Simulation summary

compound & space group & system & theory & remark & result \\
\hline
tetragonal SnHgAg2Te4 & I-42m, tetragonal & - & DFT-PBEsol & - & Hill shear modulus 13.17 GPa; Hill-averaged Young's modulus 35.99 GPa; c11 55.96 GPa; c12 39.48 GPa; c13 39.98 GPa; c33 54.27 GPa \\
tetragonal Nb4TiTaSi4 & P4/m, tetragonal & - & r2SCAN+D3(BJ) & - & DOS within ~0.4 eV of EF 0.465 states/eV per atom \\
rhombohedral BiLaMg2O6 & R-3, rhombohedral & - & HISS & - & c13 86.41 GPa; c33 251.6 GPa; c44 69.94 GPa; Poisson's ratio (Voigt–Reuss–Hill average) 0.279; speed of sound (longitudinal, polycrystalline) 6.381 km/s; isotropic aggregate VS 3.533 km/s \\
monoclinic In2CuLiTe3Se & Cm, monoclinic & - & DFT-HSE06 & - & ρ 5.271 g/cm3; average nearest-neighbor distance ⟨dNN⟩ 2.571 Å; lattice parameter along the a axis 8.845 Å; lattice constant b 8.717 Å; unit-cell edge length c 7.597 Å; lattice angle β of the conventional cell 125.0 ° \\
high-pressure delta-V2O5 & - & (010) in-plane biaxial strain of +1.5% & PET-OMat-S (machine-learned potential) & - & strain energy per atom 3.462 meV atom⁻¹; mean biaxial stress (tension positive) 3.463 GPa \\
cubic GaAuYCd & F-43m, cubic & - & DFT-PBEsol & - & volume 20 Å^3/atom \\
monoclinic CdSn5S6 & C2/m, monoclinic & - & DFT-r2SCAN & - & ΔEf -0.5 eV/atom \\
tetragonal Co2RuW & I-4m2, tetragonal & - & PET-OMat-S (machine-learned potential) & - & lowest Γ-point phonon frequency excluding acoustic modes (imaginary reported as negative) 149.9 cm⁻¹ \\
orthorhombic AuAgLu2Sr2S6 & Amm2, orthorhombic & - & DD-RSH-CAM & - & calculated band-gap energy 3.1 eV \\
tetragonal InTi2ScC & P4/mmm, tetragonal & - & SOGGA & - & c33 293.1 GPa; c44 88.73 GPa; Poisson's ratio (Voigt–Reuss–Hill average) 0.203; speed of sound (longitudinal, polycrystalline) 7.035 km/s; isotropic aggregate VS 4.296 km/s; Debye temperature from elastic wave velocities 563.1 K \\
Sr4SeS5 & Cm & - & DFT-r2SCAN & - & hole effective mass (harmonic mean over directions) 0.609 mₑ \\
In2ZrF6 & P-3m1 & - & HSE06+BSE & - & EB of the lowest-lying direct exciton 0.772 eV; energy of the lowest optically active exciton 3.579 eV; n at 589 nm including e–h interaction 2.224 \\
Na2InSbI6 & R3 & - & MACE-MPA-0 (machine-learned potential) & - & ΔEf -0.9 eV/atom \\
Cd4SeS3 & P-43m & - & DFT-r2SCAN & - & ρ 4.934 g/cm3; average nearest-neighbor distance ⟨dNN⟩ 2.565 Å; lattice parameter along the a axis 5.947 Å; avg. distance from S to its 4 NNs 2.555 Å; avg. distance from Se to its 4 NNs 2.636 Å \\
orthorhombic ZnSrBaGe & Amm2, orthorhombic & - & DFT (LDA) & - & ΔEf -0.4 eV/atom \\
AuGa & P63/mmc & - & DFT-r2SCAN & without LO-TO splitting & ω_max(Γ) 156 cm⁻¹ \\